DFT results

| formula | case | functional | remark | electron affinity [eV] |
|---|---|---|---|---|
| Al5InGa2Se8 | sheet | PBE+D3(BJ) | doubtful | 3.76 |